Simulation summary

Formula	Space group	Theory	Remark	Computed band gap E_g [eV]
KHoO₂	R3̄m	GW (G0W0@r2SCAN)	4f levels left out	6.4
Hf₈Zr₇WO₃₂	P1	HSE06	-	2.8
MgGa₂Te₄	I4̄	HSE06	-	2.3
La₃NbO₄Br₆	P6₃/m	HSE06	-	3.4